Computed values

We ran PBEsol on the (010) surface of Ga₄N₃As [Cm] (6.7 Å thin film) and found that its EA is 4.26 eV. When the (11-20) surface of CaBi2O6 [P-31m] (5.5 Å film) is calculated with PBEsol, the EA is 6.39 eV. We ran r2SCAN+rVV10 on an atomically thin sheet of Zr₂Pt₃Se₁₀ [C2/m] (1-layer-thick film) and found that its EA is 4.64 eV. When the (100) surface of Li2InSbSe4 [I-4m2] (5.6 Å film) is calculated with HSE06 (remark: doubtful: this k-mesh is coarse for a metal), the EA is 4.08 eV. We ran r2SCAN on the (010) surface of AgCuGeSe₃ [Cc] (18.1 Å thin film) and found that its EA is 4.88 eV. When the (001) surface of AlP [P4₂/mnm] (11.7 Å thin film) is calculated with r2SCAN, the EA is 3.66 eV. We ran HISS on the (100) surface of Tl₂PtCl₅Br [I4mm] (13.8 Å thin film) and found that its EA is 4.83 eV. When the (010) surface of Na₅Cl₄Br [C2/m] (8.0 Å thin film) is calculated with PBEsol, the EA is 2.04 eV. When the (112̄0) surface of MgCd₂Hg₂Te₅ [R3m] (4.6 Å thin film) is calculated with r2SCAN+D4, the EA is 3.40 eV. When the (100) surface of Ga₂BAs₃ [I4̄m2] (3.8 Å thin film) is calculated with HSE06, the EA is 3.48 eV. We ran LDA on the (010) surface of TlHClBr [Cm] (15.0 Å thin film) and found that its EA is 3.00 eV. When the (010) surface of YCuO3 [Pbcm] (12.1 Å film) is calculated with r2SCAN+rVV10, the EA is 4.85 eV. When the (110) surface of BaSr₃S₄ [P4/mmm] (6.1 Å thin film) is calculated with r2SCAN+D3(BJ), the EA is 1.49 eV. When the (110) surface of LaNb₂O₆ [C2/m] (14.7 Å thin film) is calculated with BEEF-vdW, the EA is 3.43 eV. When the (010) surface of InAlSe2 [C2/c] (12.1 Å film) is calculated with r2SCAN, the EA is 5.17 eV. We ran PBEsol on the (111) surface of Li₂PtH₆ [Fm3̄m] (11.4 Å thin film) and found that its EA is 3.08 eV.